Q: What does BLYP give for Hf5Ti2C7 (space group No. 2)?
A: The density of states within about 0.4 eV of the Fermi energy is 0.153 states/eV per atom.